Computed values

splitting of chemisorbed MoO2Br into adsorbed MoOBr and an oxygen adatom on Si-terminated MoSi2(112) with the tetragonal structure by rev-vdW-DF2 → breaking Mo-O bond distance at the TS 2.23 Å, abs(ν_imag) at the TS, rigid slab 164 cm-1, q_Bader(ads) at the TS -2.52 e, ZPVE correction to the forward barrier height -0.03 eV